Calculated properties

PrNiBi (F-43m); DFT-HSE06; enthalpy of formation -0.82 eV/atom
Ca₇In₃O₂ (Cmmm); DFT-r2SCAN; enthalpy of formation -1.41 eV/atom
L12 Mg₃In; DFT-r2SCAN; enthalpy of formation -0.11 eV/atom
TiRh₃₆Sn₂₃ (R3); DFT-r2SCAN; enthalpy of formation -0.36 eV/atom
Lu3Fe4Ge4 (Immm); DFT-r2SCAN; enthalpy of formation -0.49 eV/atom
Y₂TeS (R3m); DFT-r2SCAN; enthalpy of formation -1.93 eV/atom
MgSeO4 (Cmcm); r²SCAN+rVV10; enthalpy of formation -1.62 eV/atom [observed: MgSeO4 (phase not stated): formation enthalpy = -968.51 kJ/mol (298 K)]
TiNbCu (P4/nmm); DFT-r2SCAN; enthalpy of formation -0.07 eV/atom